{"compound": "Ca₂Ge₂Si", "space_group": "C2/m, monoclinic", "method": "HSE", "calculated VBM–CBM gap [eV]": 0.00}
{"compound": "Ba₅P₆Sn₂", "space_group": "Pbam, orthorhombic", "method": "HSE", "calculated VBM–CBM gap [eV]": 0.79}
{"compound": "La₂SiTe", "space_group": "P6₃/mmc, hexagonal", "method": "HSE", "calculated VBM–CBM gap [eV]": 0.00}
{"compound": "Li6Ac2O5(O2)", "space_group": "P-1", "method": "HSE", "calculated VBM–CBM gap [eV]": 5.09}
{"compound": "C10H17N3O6", "space_group": "P-1", "method": "HSE", "calculated VBM–CBM gap [eV]": 1.88}
{"compound": "CuO₃RaSr", "space_group": "C2/m, monoclinic", "method": "r²SCAN", "calculated VBM–CBM gap [eV]": 1.04}
{"compound": "HoAgSe2", "space_group": "P212121", "method": "r²SCAN", "remark": "4f levels left out", "calculated VBM–CBM gap [eV]": 1.58}
{"compound": "La₄LiMn₃O₁₂", "space_group": "P1̄, triclinic", "method": "HSE", "calculated VBM–CBM gap [eV]": 0.00}
{"compound": "As₃C₃Hf₂Nb₄", "space_group": "C2/c, monoclinic", "method": "r²SCAN", "calculated VBM–CBM gap [eV]": 0.00}
{"compound": "Pd3ZnSb8", "space_group": "R-3", "method": "r²SCAN", "calculated VBM–CBM gap [eV]": 0.00}
{"compound": "ordered Sr₀.₅Ca₀.₅OHBr", "space_group": "P3m1, trigonal", "method": "HSE", "calculated VBM–CBM gap [eV]": 5.73}
{"compound": "BaCoO₈S₂", "space_group": "P1̄, triclinic", "method": "HSE", "calculated VBM–CBM gap [eV]": 4.99}